HSE06-D3(BJ)//r2SCAN+rVV10 with a CCSD(T) cluster correction gives the etch step (*O)3SiF + MeOH(g) → (*O)2SiF(OCH3) + *OH (MeOH breaking the Si-O back bond) on single-silanol-terminated (101) surface of α-cristobalite SiO$_{2}$ with a hydroxyl density of 4.9 nm⁻² (cell area 1.63 nm²) (remark: r2SCAN+rVV10 missed its lab check on barriers; a higher saddle may lie on the way) a forward barrier from the adsorbed state of 1.75 eV, a barrier height relative to the separated reactants of 1.04 eV and a reverse activation barrier of 0.52 eV. rev-vdW-DF2//r2SCAN+rVV10 predicts that the reaction AsH3(g) → AsH2* + H* (dissociative adsorption) at the two atoms of one dimer (bare Si and bare Si) on biaxially strained (−3.0%) clean Si(001)-(2×1) (2.22 nm² supercell) (remark: r2SCAN+rVV10 missed its lab check on barriers) has an E$_{a}$ (relative to the adsorbed state) of 0.61 eV, a transition state energy with respect to the isolated reactants of -0.25 eV and a barrier for the reverse reaction of 1.97 eV.